First-principles data

* B2PN (R3m, no. 160): r2SCAN meta-GGA bulk modulus 225 GPa
* VInSbF6 (P3), +2% biaxial strain in the (0001) plane: HSE12s theoretical band gap 3.02 eV
* Al2PAsO8 (Cmmm, no. 65), lattice fixed to that of Al2PSbO8: r2SCAN meta-GGA (remark: without LO-TO splitting) highest zone-center phonon 815 cm-1
* Al3NiCoIrZr3 (P-6, no. 174): SOGGA volume 15.9 Å³/atom
* Al4YZn (P-3m1, no. 164): SCAN formation energy -0.18 eV/atom
* HgNaRb2F6 (Fm-3m, no. 225), lattice fixed to that of Rb2NaZnF6: HSE06 hybrid DFT theoretical band gap 0.00 eV
* PbSrSO6 (P312, no. 149): DFT (PBEsol) bulk modulus 99 GPa
* AlGa2PAs2 (P3m1, no. 156): r2SCAN meta-GGA electron effective mass 0.09 m_e